Computed values

| compound | system | functional | remark | result |
|---|---|---|---|---|
| the reaction HCl* → Cl* + H* on Mo(321) precovered with 9.0 Cl per nm² | 1.11 nm² cell | harmonic transition-state theory on r²SCAN+rVV10//rev-vdW-DF2 | the same calculation in rev-vdW-DF2 missed its lab check on clean surfaces' barriers; the layer rearranges into a higher form than its reference, and a lower one may exist; the saddle is mainly another motion than the bond's breaking | 200 °C forward rate constant, log10(k/s⁻¹) 6.7; 300 °C forward rate constant, log10(k/s⁻¹) 7.7; 400 °C forward rate constant, log10(k/s⁻¹) 8.4; 300 °C reverse rate constant per site at unit coverages, log10(k/s⁻¹) -2.9; log10 of the reactive uptake coefficient at 300 °C, excluding site blocking by the layer -4.5 |
| CHC(O)O(ads) → CHCO(ads) + O(ads) on the Cu(111) surface | - | optB88-vdW//rev-vdW-DF2 | the same calculation in rev-vdW-DF2 missed its lab check | intrinsic activation energy of the surface step, from the adsorbed reactant 0.36 eV |
| isolated Mn⁰–Ag⁰ atom pair | lowest electronic state found, positive when Ag carries the partial positive charge | scalar-relativistic r²SCAN | - | dipole moment at a separation of 0.6 Å -1.77 D; dipole moment at a separation of 0.7 Å -1.65 D; dipole moment at a separation of 0.8 Å -1.75 D; dipole moment at a separation of 0.9 Å -1.90 D; dipole moment at a separation of 1 Å -1.93 D; dipole moment at a separation of 1.1 Å -1.64 D |
| w-AlN:Sc with Sc at 25% of cation sites | film orientation (0001), biaxial strain +1%, one Al36Sc12N48 SQS, switching path: uniform, via layered hexagonal | HSE06 on r²SCAN+rVV10 geometries | - | theoretical band gap E_g (at the transition state) 2.82 eV |